| formula | system | method | remark | result |
|---|---|---|---|---|
| an O vacancy in amorphous InGaZnO4 of low density (5.53 g/cm³) | mean over sites, Fermi level at the conduction band minimum, against ½O2 | HISS | a learned potential made the glass; not checked against measurements | formation energy in charge state +2 4.57 eV |
| hydrogen interstitial (H_i) in a-In-Ga-Zn-O with In:Ga:Zn = 2:1:3 | average over sites, Fermi energy at the conduction band bottom, with respect to ½H2 | DD-PBE0 | a learned potential made the glass; not checked against measurements | formation energy in charge state +1 -0.47 eV; formation energy E_form at net charge -1, using only hydride-type structures at net charge -1 0.87 eV |
| Mo(321) with adsorbed CH | - | optB88-vdW//rev-vdW-DF2 | the same calculation in rev-vdW-DF2 missed its lab check | ΔE_form (ref. CH4(g) and H2(g)) 0.47 eV |
| PF2 on Si-terminated CoSi2(111) | - | optB88-vdW//rev-vdW-DF2 | the same calculation in rev-vdW-DF2 missed its lab check | formation energy relative to HF(g), PH3(g) and H2(g) -1.50 eV |
| Al(dmap) adsorbed on Cu(111) | dmap: 1-dimethylamino-2-propoxide | optB88-vdW//rev-vdW-DF2 | the same calculation in rev-vdW-DF2 missed its lab check | formation energy relative to Al(s), CH4(g), H2O(g), NH3(g) and H2(g) 1.83 eV |
| Ir(211) with adsorbed CH2CH2CHC | - | optB88-vdW//rev-vdW-DF2 | the same calculation in rev-vdW-DF2 missed its lab check | ΔE_form (ref. CH4(g) and H2(g)) 2.75 eV |
| amorphous gallium zinc oxide (1:1 Ga:Zn) with one O replaced by N | at an O site with original bond lengths of 1.80 and 1.83 Å (Ga–O) and 1.95 Å (Zn–O), EF at the CBM, relative to ½N2 and ½O2 | DD-PBE0 | a learned potential made the glass; not checked against measurements, and a related check on crystals missed; a single hole may be bound too weakly; one site in one model | formation energy in charge state 0 4.62 eV |
| MoO(HCl)(NH)(ads) on β-Mo2N(001) (Mo/N-term.) | - | RPBE//rev-vdW-DF2 | the same calculation in rev-vdW-DF2 missed its lab check; some starts fell apart, so it may be short-lived | formation energy relative to Mo(s), HCl(g), NH3(g), H2O(g) and H2(g) -0.64 eV |